formula, symmetry, theory, net magnetization [μB/atom]
AuInTe₄Zn₂, Pmn2₁, r²SCAN, 0.00
Cr₃O₁₂Rh₂, Pbcn, r2SCAN+U, 0.00
Bi₂Pb₂SSe₂Te₂, P-3m1, HSE06+D3, 0.00
AgBiO2, R-3m, optB86b-vdW, 0.00